First-principles data

Task: estimate the HSE06 result for AgTaO3 (Pm-3m) (on the lattice of KTaO3) (remark: doubtful).
Answer: electron effective mass m* 0.42 m₀

Q: What does PBEsol give for Hf2OsPdP2 (P-4m2)?
A: The cell volume per atom is 17.5 Å3/atom.

Q: What does r2SCAN+rVV10 give for Mg5BeNiSe8 (Immm)?
A: The cell volume per atom is 20.1 Å3/atom.

Q: What does PBEsol give for Ti5Ni3 (Im-3m)?
A: The incompressibility is 154 GPa.

Task: estimate the r2SCAN result for CrMnCo4Al2 (P4/mmm) (remark: without LO-TO splitting).
Answer: highest-frequency Γ mode without LO–TO splitting 383 1/cm

Q: What does r2SCAN give for Rh6AgCu (C2/m) (remark: doubtful: it includes the strain energy of another functional's geometry)?
A: The formation enthalpy is 0.14 eV per atom.

Task: estimate the LDA result for Hf4MnFe3 (P4/mmm) (at 8 GPa).
Answer: electronic density of states near the Fermi level (within about 0.2 eV) 0.617 states/eV per atom and largest atomic spin magnetic moment 0.000 μ_B

Q: What does LDA give for Fe3Co4Ge2 (P-3m1)?
A: The magnetization M is 1.32 Bohr magnetons per atom.